DFT results

CaAg$_2$Sn$_3$ [P6/mmm, No. 191]; MACE-MPA-0 (machine-learned potential) (remark: without LO-TO splitting); highest optical phonon frequency at Γ 143 cm⁻¹
copper(II) metasilicate [Pmma, No. 51]; r2SCAN+rVV10 (remark: not the ground state; without LO-TO splitting); highest optical phonon frequency at Γ 1090 cm⁻¹